Calculated properties

According to DFT-r2SCAN, the (101) surface of La2Pt3Si (Pmm2) has a surface energy of 1.18 J/m2.
At the the study of doping limits (r2SCAN, against HSE06's band edges) level, Sn₃GeO₅ (P2₁, #4) shows a p-type Fermi level limit above Ev of 0.37 eV.
According to r2SCAN+rVV10, CaPdIn4 (Cmcm) has a shear modulus G of 29 GPa and an elastic modulus of 76 GPa.
At the DFT-r2SCAN level, the (201) face of WMo (Cmmm, #65) shows a surface energy of 3.70 J/m2.